crystal  space group  theory  result
CuPt$_2$Y$_2$  Immm  DFT-r2SCAN  resistivity × MFP, worst axis 35.9 ×10⁻¹⁶ Ω m²
Al$_6$CrZr  P4/mmm  DFT-r2SCAN  resistivity × MFP, worst axis 22.9 ×10⁻¹⁶ Ω m²; transport spin polarization P$_t$ -26 %
CeGaMg  P$\bar{6}$2m  DFT-r2SCAN  resistivity × MFP, worst axis 231 ×10⁻¹⁶ Ω m²
NbO$_6$Sr$_2$Ti  C2/m  r2SCAN+U  resistivity × MFP, worst axis 21.2 ×10⁻¹⁶ Ω m²; transport spin polarization P$_t$ 34 %
Ir$_3$Li  Imm2  DFT-r2SCAN  resistivity × MFP, worst axis 11.0 ×10⁻¹⁶ Ω m²
AuC$_2$PZr$_4$  P$\bar{6}$m2  DFT-r2SCAN  resistivity × MFP, worst axis 101 ×10⁻¹⁶ Ω m²
As$_2$Au$_4$Sr  P4$_2$/mnm  DFT-r2SCAN  resistivity × MFP, worst axis 33.3 ×10⁻¹⁶ Ω m²
Pd$_4$Pt$_4$V  I4/mmm  DFT-r2SCAN  resistivity × MFP, worst axis 8.80 ×10⁻¹⁶ Ω m²